hafnium niobium selenide (HfNb2Se6) (P-31m, #162); HSE06+D3(BJ); density of states within about 0.2 eV of the Fermi energy 0.386 states/eV per atom; modulus of rigidity (Hill average) 41.89 GPa; modulus of elasticity (Hill average) 99.40 GPa; C11 149.6 GPa; C12 30.21 GPa; C13 15.29 GPa
ScAuAg intermetallic (I4mm, #107), +1% uniaxial strain along [110]; r²SCAN; density of states within about 0.2 eV of the Fermi energy 0.353 states/eV per atom; avg. Fermi velocity vF 5.726 10⁵ m/s; E(ε) − E(0) 0.958 meV atom⁻¹; stress along the uniaxial loading direction (positive for tension) 1.758 GPa
ZrVCu intermetallic (Imma, #74); GGA-PBEsol; density of states within about 0.2 eV of the Fermi energy 1.490 states/eV per atom; modulus of rigidity (Hill average) 54.35 GPa; modulus of elasticity (Hill average) 145.0 GPa; Drude ħω_p (rms average over x, y and z) 3.361 eV; ρ0λ averaged over transport directions 9.987 10⁻¹⁶ Ω m²; polycrystalline Poisson's ratio ν (Hill average) 0.334
rock-salt TiN (Fm-3m), +2.4% biaxial strain in the (111) plane; r²SCAN; density of states within about 0.2 eV of the Fermi energy 0.429 states/eV per atom; avg. Fermi velocity vF 6.903 10⁵ m/s; Drude ħω_p (rms average over x, y and z) 7.597 eV; ħω_p,ab 7.487 eV; c-axis Drude plasma frequency 7.813 eV; ρ0λ averaged over transport directions 6.186 10⁻¹⁶ Ω m²; vs experimental value: unstrained TiN (Fm-3m): plasma energy 7 eV
L12 FeNi3 (Pm-3m, #221); r2SCAN+rVV10; density of states within about 0.2 eV of the Fermi energy 0.583 states/eV per atom; avg. Fermi velocity vF 3.923 10⁵ m/s; DOS spin polarization near EF -55.44 %; largest single-site spin moment (m_max) 3.201 μ_B; vs experimental value: ordered moment 2.97 μB (Cu3Au type, for Fe, ordered, neutron diffraction)
L12 Pd3Cr, +6.75% shear strain between [110] and [001]; r2SCAN+SOC (remark: not the ground state); density of states within about 0.2 eV of the Fermi energy 1.328 states/eV per atom; largest single-site spin moment (m_max) 3.467 μ_B; maximum magnitude of the site-projected orbital moment 0.036 μ_B
AlGa4N4P (R3m, #160); HSE06; density of states within about 0.2 eV of the Fermi energy 0.044 states/eV per atom
Pb5SiC2 (R3m, #160); LDA; density of states within about 0.2 eV of the Fermi energy 0.229 states/eV per atom